At the RPA@r2SCAN level, Al₃SiCP₂N (No. 6) (Pm-ordered, unlike-pair fraction 46%) shows an E − E(Pm order, 62% unlike pairs) of 98.12 meV per atom. At the HSE level, ZnCd₂PbSe₄ (No. 6) (Pm-ordered, unlike-pair fraction 46%) shows an E − E(Pm order, 62% unlike pairs) of -18.96 meV per atom.